According to r²SCAN, cadmium substituting for palladium (Cd_Pd) (next to 2 Mg, 4 Mn and 6 Pd) in MgMn2Pd5 [#12] (1 in every 20 substituted) has a N(E) within ~0.4 eV of EF of 0.352 states/eV per atom, a near-EF spin polarization of 1.15 %, a net spin magnetization integrated over the cell of 0.176 μB and a largest on-site spin moment of 4.211 μB.